First-principles data

Formula, Case, Functional, Remark, Result
a-Hf2Si2O5N2, "reaction Hf-N + HCl → Hf-Cl + H-N of one molecule with one Hf-N bond, cleavage of one 2.12 Å bond selected for a low-lying TS, attacked Hf coordinated to 3 O and 2 N, departing N to 1 Si and 2 Hf at 99° and 135° relative to the cleaved bond", r2SCAN on r2SCAN+rVV10 geometries, "barely checked against measurements; a learned potential made the glass; probably about 0.2 eV too low, to judge by coupled cluster on molecules; the search is unsure in glasses with a metal; the attacked bond doesn't fully break", ΔE‡ (relative to the separated gas molecule and glass) 1.05 eV; E_act with respect to the molecule's most favorable state next to the bond 0.43 eV
"SiO2 (amorphous, densified)", "reaction Si-O + H2 → Si-H + H-O of one molecule with one Si-O bond, single typical site: bond length 1.63 Å, Si under attack with 4 O neighbors, departing O with 2 Si neighbors and a bond angle of 131°", rev-vdW-DF2 on r2SCAN+rVV10 geometries, "barely checked against measurements; the glass is a bond-switching model; probably about 0.2 eV too low, to judge by coupled cluster on molecules; a higher saddle may lie on the way", ΔE‡ (relative to the separated gas molecule and glass) 2.62 eV; E_act with respect to the molecule's most favorable state next to the bond 2.60 eV
amorphous Si3N4 with 4.3 NH2 and 4.3 NH per nm², "etch step (*N)3SiF + HF(g) → (*N)2SiF2 + *NH (HF breaking the Si-N back bond, with a neighbouring group of the surface as the proton's relay), at the Si that starts bonded to F at 1.61, N at 1.74, N at 1.74 and N at 1.75 Å, whose 1.74 Å bond breaks, 1.16 nm² cell", rev-vdW-DF2//r2SCAN+rVV10, "r2SCAN+rVV10 missed its lab check on barriers; a higher saddle may lie on the way; its edge-sharing tetrahedra may be unusually reactive; one patch of a glass that a learned potential made; one site of one small amorphous model; the saddle covers only a later part of the step; the surface is metastable, as it has a lower form", barrier height relative to the separated reactants 1.13 eV
a-La2Hf2O7, "reaction Hf-O + H2 → Hf-H + H-O of one molecule with one Hf-O bond, at one 1.98 Å bond of the attacked HfO6 unit, selected for low transition-state energy, the leaving O bound to 1 Hf and 2 La at 106° and 128° from the bond", r2SCAN on r2SCAN+rVV10 geometries, "barely checked against measurements; a learned potential made the glass; other bonds change too; probably about 0.2 eV too low, to judge by coupled cluster on molecules; the search is unsure in glasses with a metal; the attacked bond doesn't fully break; the energy may include a settling of the glass", ΔE‡ (relative to the separated gas molecule and glass) 1.02 eV
"amorphous Si2N2O with NH2, OH and NH surface densities of 1.7, 3.4 and 3.4 nm⁻², respectively", "etch step (*NH)2(*O)Si(OH) + HF(g) + NH3(g) → (*NH)2SiF(OH) + *OH + NH3(g) (HF breaking the Si-O back bond, with NH3 as the proton's relay), central Si with r(Si–O) = 1.62, 1.66 Å and r(Si–N) = 1.70, 1.73 Å before reaction, scissile bond 1.66 Å, A_cell = 1.18 nm²", r2SCAN+rVV10, "this method missed its lab check on barriers; a higher saddle may lie on the way; its edge-sharing tetrahedra may be unusually reactive; one patch of a glass that a learned potential made; one site of one small amorphous model; the surface is metastable, as it has a lower form", barrier height relative to the separated reactants -0.47 eV; reverse barrier from the adsorbed products 0.99 eV
(110) facet of CuCl, "ligand transfer Cl* + Hdmae → dmae* + HCl (dmae = 2-dimethylaminoethoxide), which hands dmae to a top Cu atom (originally bonded to 3 Cl), periodic surface cell, 1.60 nm² in area", RPBE//r2SCAN+rVV10, "r2SCAN+rVV10 missed its lab check on barriers; a bond has opened before the start, over an unknown barrier; a lower path may exist; the saddle may be that of another motion; the whole slab distorted, so it may not be the real surface", TS energy relative to separated reactants 2.09 eV; reverse barrier from the adsorbed products 0.18 eV
surface-fluorinated bixbyite In2O3(111) (F coverage: 3.4 atoms/nm²), "ligand transfer F* + SnCl4 → Cl* + SnFCl3, which hands Cl to a top In atom (originally bonded to 3 O and 3 F), periodic surface cell, 1.78 nm² in area", ωB97M-V//r2SCAN+rVV10, r2SCAN+rVV10 missed its lab check on barriers; a higher saddle may lie on the way; the barrier may be largely the molecule's release from another site, TS energy relative to separated reactants -0.61 eV; reverse barrier from the adsorbed products 0.80 eV
Si(111):F with one F per top Si, "etch step (*Si)SiF3 + Br(g) → *Si• + SiBrF3(g) (Br• breaking the last Si-Si back bond; once the site has reacted with 2 F2), periodic surface cell, 1.15 nm² in area", RPBE//r2SCAN+rVV10, r2SCAN+rVV10 missed its lab check on barriers; an adsorbed atom starts beneath the surface; semilocal DFT tends to lower or remove radicals' barriers; without the halogen atom's spin-orbit coupling, TS energy relative to separated reactants 0.46 eV
"a-SiOₓ (x = 1.5, Si44O66 model)", "reaction Si-O + H2 → Si-H + H-O of one molecule with one Si-O bond, for a representative 1.63 Å Si–O bond, attacked Si coordinated by 3 O and 1 Si, leaving O by 2 Si, Si–O–Si angle 146°", r2SCAN+rVV10, "barely checked against measurements; the glass is a bond-switching model; probably about 0.2 eV too low, to judge by coupled cluster on molecules", ΔE‡ (relative to the separated gas molecule and glass) 2.77 eV; E_act with respect to the molecule's most favorable state next to the bond 2.86 eV
"BSG (Si30B8O72, B:Si = 4:15)", "reaction Si-O + HCl → Si-Cl + H-O of one molecule with one Si-O bond, scissile bond 1.62 Å, one site picked for a low-lying TS, Si reaction center bound to 4 O, departing O bound to 1 B and 1 Si at 136° from the scissile bond", rev-vdW-DF2 on r2SCAN+rVV10 geometries, "barely checked against measurements; the glass is a bond-switching model; probably about 0.2 eV too low, to judge by coupled cluster on molecules", ΔE‡ (relative to the separated gas molecule and glass) 0.70 eV; E_act with respect to the molecule's most favorable state next to the bond 0.96 eV
a-GeS2, "reaction S-S + HCl → S-Cl + H-S of one molecule with one S-S bond, averaged over 2 representative bonds", rev-vdW-DF2 on r2SCAN+rVV10 geometries, "barely checked against measurements; a learned potential made the glass; probably about 0.2 eV too low, to judge by coupled cluster on molecules; many such bonds gave no path; the molecule may have easier ways to react", ΔE‡ (relative to the separated gas molecule and glass) 1.31 eV; E_act with respect to the molecule's most favorable state next to the bond 1.54 eV
"hydrogenated amorphous silicon, with 10% H (modelled as H12Si108)", "reaction Si-Si + HCl → Si-Cl + H-Si of one molecule with one Si-Si bond, mean over 2 typical bonds", rev-vdW-DF2 on r2SCAN+rVV10 geometries, "barely checked against measurements; a learned potential made the glass; some cells of the glass have a lower form; probably about 0.2 eV too low, to judge by coupled cluster on molecules; many such bonds gave no path; the molecule may have easier ways to react; at some sites the attacked bond doesn't fully break", ΔE‡ (relative to the separated gas molecule and glass) 0.64 eV
a-GeSe2, "reaction Se-Se + CH3OH → Se-OCH3 + H-Se of one molecule with one Se-Se bond, at one 2.31 Å bond picked for a low product, with the attacked Se bonded to 1 Se and 1 Ge, and the leaving Se to 1 Se and 1 Ge at an angle of 108° to the bond", r2SCAN on r2SCAN+rVV10 geometries, "barely checked against measurements; a learned potential made the glass; probably about 0.2 eV too low, to judge by coupled cluster on molecules; the highest of 2 saddles", ΔE‡ (relative to the separated gas molecule and glass) 2.34 eV; E_act with respect to the molecule's most favorable state next to the bond 2.51 eV
a-Si4O5N2, "reaction Si-N + H2 → Si-H + H-N of one molecule with one Si-N bond, averaged over 3 representative bonds", r2SCAN on r2SCAN+rVV10 geometries, "barely checked against measurements; a learned potential made the glass; probably about 0.2 eV too low, to judge by coupled cluster on molecules; at some sites the attacked bond doesn't fully break; at some sites a higher saddle may lie on the way", ΔE‡ (relative to the separated gas molecule and glass) 2.75 eV; E_act with respect to the molecule's most favorable state next to the bond 2.71 eV
amorphous organosilicate dielectric (SiCOH) containing one -CH3 group per silicon atom (simulated as Si22C22O33H66), "reaction Si-O + CH3OH → Si-OCH3 + H-O of one molecule with one Si-O bond, averaged over 3 representative bonds", r2SCAN on r2SCAN+rVV10 geometries, "barely checked against measurements; the glass is a bond-switching model; probably about 0.2 eV too low, to judge by coupled cluster on molecules", ΔE‡ (relative to the separated gas molecule and glass) 1.79 eV; E_act with respect to the molecule's most favorable state next to the bond 1.94 eV
surface-fluorinated bixbyite Y2O3(111) (F coverage: 3.1 atoms/nm²), "ligand transfer F* + SiHCl(CH3)2 → Cl* + SiHF(CH3)2, which hands Cl to a top Y atom (originally bonded to 3 O and 3 F), periodic surface cell, 1.94 nm² in area", RPBE//r2SCAN+rVV10, r2SCAN+rVV10 missed its lab check on barriers, TS energy relative to separated reactants 1.38 eV; reverse barrier from the adsorbed products 1.50 eV
a-Y2Si2O7, "reaction Si-O + NH3 → Si-NH2 + H-O of one molecule with one Si-O bond, single typical site: bond length 1.67 Å, Si under attack with 4 O neighbors, departing O with 2 Si neighbors and a bond angle of 123°", PBE0-D3(BJ) on r2SCAN+rVV10 geometries, "barely checked against measurements; a learned potential made the glass; other bonds change too; probably about 0.2 eV too low, to judge by coupled cluster on molecules; the search is unsure in glasses with a metal", ΔE‡ (relative to the separated gas molecule and glass) 2.60 eV
hydrogenated amorphous silicon carbide (SiC:H) with 42% H (modelled as Si40C44H60), "reaction Si-CH3 + H2S → Si-SH + CH4 of one molecule with one Si-CH3 bond, at one 1.87 Å bond picked for a low transition state, with the attacked Si bonded to 1 H and 3 C, and the leaving C to 3 H and 1 Si at angles of 107°, 112° and 114° to the bond", r2SCAN on r2SCAN+rVV10 geometries, "barely checked against measurements; the glass is a bond-switching model; probably about 0.2 eV too low, to judge by coupled cluster on molecules", ΔE‡ (relative to the separated gas molecule and glass) 2.23 eV; E_act with respect to the molecule's most favorable state next to the bond 1.94 eV
Mo(110) with a 0.5 ML p(2×1) O overlayer in threefold hollow sites, "reaction MoO2Cl2 → MoO2Cl* + Cl* (dissociative adsorption), slab model with a 1.12 nm² lateral cell", r2SCAN+rVV10, this method missed its lab check on barriers; a lower path may exist; its electronic state is in doubt; other bonds change too; the path was followed in a higher electronic state, transition state energy with respect to the isolated reactants -2.30 eV; barrier for the reverse reaction 0.46 eV
a-WO3, "reaction W-O + HBr → W-Br + H-O of one molecule with one W-O bond, at one 1.7 Å bond picked for a low transition state, with the attacked W bonded to 5 O, and the leaving O to 1 W", r2SCAN+rVV10, "barely checked against measurements; a learned potential made the glass; its cells are open ones, with large voids; probably about 0.2 eV too low, to judge by coupled cluster on molecules; the search is unsure in glasses with a metal; the attacked bond doesn't fully break", ΔE‡ (relative to the separated gas molecule and glass) -0.23 eV; E_act with respect to the molecule's most favorable state next to the bond 0.24 eV
a-Al3O3N, "reaction Al-O + NH3 → Al-NH2 + H-O of one molecule with one Al-O bond, at one 1.78 Å bond picked for a low transition state and for a low product, with the attacked Al bonded to 4 O and 1 N, and the leaving O to 3 Al at angles of 131° and 134° to the bond", r2SCAN on r2SCAN+rVV10 geometries, "barely checked against measurements; a learned potential made the glass; other bonds change too; probably about 0.2 eV too low, to judge by coupled cluster on molecules; the search is unsure in glasses with a metal; the attacked bond doesn't fully break", ΔE‡ (relative to the separated gas molecule and glass) 1.42 eV
a-GeSe, "reaction Ge-Ge + H2S → Ge-SH + H-Ge of one molecule with one Ge-Ge bond, lowest-lying among such bonds considered", rev-vdW-DF2 on r2SCAN+rVV10 geometries, "barely checked against measurements; a learned potential made the glass; probably about 0.2 eV too low, to judge by coupled cluster on molecules; includes a lasting rearrangement of the glass", ΔE‡ (relative to the separated gas molecule and glass) 0.72 eV
a-GeO2, "reaction Ge-O + HBr → Ge-Br + H-O of one molecule with one Ge-O bond, averaged over 3 representative bonds", r2SCAN on r2SCAN+rVV10 geometries, "barely checked against measurements; a learned potential made the glass; probably about 0.2 eV too low, to judge by coupled cluster on molecules; at some sites the attacked bond doesn't fully break; at some sites a higher saddle may lie on the way", ΔE‡ (relative to the separated gas molecule and glass) 0.90 eV; E_act with respect to the molecule's most favorable state next to the bond 0.94 eV
amorphous HfSiO4, "reaction Hf-O + CH3OH → Hf-OCH3 + H-O of one molecule with one Hf-O bond, at one 2.02 Å bond picked as typical, with the attacked Hf bonded to 6 O, and the leaving O to 3 Hf at angles of 113° and 147° to the bond", r2SCAN on r2SCAN+rVV10 geometries, "barely checked against measurements; a learned potential made the glass; other bonds change too; probably about 0.2 eV too low, to judge by coupled cluster on molecules; the search is unsure in glasses with a metal; the attacked bond doesn't fully break", ΔE‡ (relative to the separated gas molecule and glass) 1.36 eV
"a-SiOₓ (x = 1.75, Si40O70 model)", "reaction Si-Si + HCl → Si-Cl + H-Si of one molecule with one Si-Si bond, Si–Si bond of 2.3 Å selected to give a low product energy, with 3 O and 1 Si around the attacked Si and 3 O plus 1 Si on the leaving Si, at angles of 110°, 110° and 111° to the bond", r2SCAN+rVV10, "barely checked against measurements; the glass is a bond-switching model; other bonds change too; probably about 0.2 eV too low, to judge by coupled cluster on molecules; the highest of 2 saddles", ΔE‡ (relative to the separated gas molecule and glass) 1.87 eV; E_act with respect to the molecule's most favorable state next to the bond 2.32 eV
a-MgSiO3, "reaction Si-O + H2 → Si-H + H-O of one molecule with one Si-O bond, lowest-lying among such bonds considered", PBE0-D3(BJ) on r2SCAN+rVV10 geometries, "barely checked against measurements; a learned potential made the glass; probably about 0.2 eV too low, to judge by coupled cluster on molecules; the search is unsure in glasses with a metal", ΔE‡ (relative to the separated gas molecule and glass) 1.51 eV
organosilicate glass (SiCOH) with one methyl group to three Si (modelled as Si30C10O55H30), "reaction Si-CH3 + HBr → Si-Br + CH4 of one molecule with one Si-CH3 bond, at one 1.83 Å bond picked for a low transition state, with the attacked Si bonded to 3 O and 1 C, and the leaving C to 3 H and 1 Si at angles of 110°, 110° and 112° to the bond", rev-vdW-DF2 on r2SCAN+rVV10 geometries, "barely checked against measurements; the glass is a bond-switching model; probably about 0.2 eV too low, to judge by coupled cluster on molecules", ΔE‡ (relative to the separated gas molecule and glass) 1.39 eV; E_act with respect to the molecule's most favorable state next to the bond 1.59 eV
hydroxylated m-ZrO2(-111) (4.5 bridging OH nm⁻²), "reaction O-Zr(C5H5)(NMe2)2* + O3 → O-Zr(C5H5)(NMe2)(NMeCH2-OOOH)* (oxidant's insertion; following O-H* + ZrCp(NMe2)3 → O-Zr(C5H5)(NMe2)2* + HNMe2; the grafted Zr is bonded to two O of the surface), slab model with a 1.33 nm² lateral cell", rev-vdW-DF2//r2SCAN+rVV10, not checked against measurements; a barrierless path may exist; a lower path may exist; a spin crossing wasn't calculated; one determinant describes ozone poorly; other bonds change too, transition state energy with respect to the isolated reactants -0.23 eV; reverse barrier from an intermediate 2.35 eV
amorphous As2Se3, "reaction As-As + H2 → As-H + H-As of one molecule with one As-As bond, at one 2.54 Å bond picked for a low product, with the attacked As bonded to 2 Se and 1 As, and the leaving As to 2 Se and 1 As at angles of 84° and 114° to the bond", r2SCAN+rVV10, "barely checked against measurements; a learned potential made the glass; probably about 0.2 eV too low, to judge by coupled cluster on molecules; a higher saddle may lie on the way", ΔE‡ (relative to the separated gas molecule and glass) 1.81 eV; E_act with respect to the molecule's most favorable state next to the bond 1.74 eV
a-ZnSnO3, "reaction Zn-O + H2 → Zn-H + H-O of one molecule with one Zn-O bond, attack on Zn with 4 O ligands, at one bond of length 2.07 Å selected for a low TS, leaving O attached to 3 Zn and 1 Sn at 97°, 111° and 125° relative to the bond", PBE0-D3(BJ) on r2SCAN+rVV10 geometries, "barely checked against measurements; a learned potential made the glass; probably about 0.2 eV too low, to judge by coupled cluster on molecules; the search is unsure in glasses with a metal; reducing the cations instead may be far more favourable; includes a lasting rearrangement of the glass", ΔE‡ (relative to the separated gas molecule and glass) 0.74 eV
a-TiSi2O6, "reaction Si-O + H2O → Si-OH + H-O of one molecule with one Si-O bond, single typical site: bond length 1.61 Å, Si under attack with 4 O neighbors, departing O with 2 Si neighbors and a bond angle of 134°", PBE0-D3(BJ) on r2SCAN+rVV10 geometries, "barely checked against measurements; a learned potential made the glass; other bonds change too; probably about 0.2 eV too low, to judge by coupled cluster on molecules; the search is unsure in glasses with a metal; the attacked bond doesn't fully break; counted from a lower form of the glass", ΔE‡ (relative to the separated gas molecule and glass) 1.38 eV
hydrogenated amorphous silicon carbon nitride (SiCN:H) with 21 at.% H (model composition Si46N32C26H28), "reaction Si-H + H2 → Si-H + H2 of one molecule with one Si-H bond, at one 1.46 Å Si–H bond picked for a low product, with the attacked Si bonded to 1 H, 2 N and 1 C, and the leaving H to 1 Si", r2SCAN on r2SCAN+rVV10 geometries, "barely checked against measurements; the glass is a bond-switching model; other bonds change too; this glass's gap and easiest reactions may be those of defects; probably about 0.2 eV too low, to judge by coupled cluster on molecules", ΔE‡ (relative to the separated gas molecule and glass) 2.44 eV; E_act with respect to the molecule's most favorable state next to the bond 2.49 eV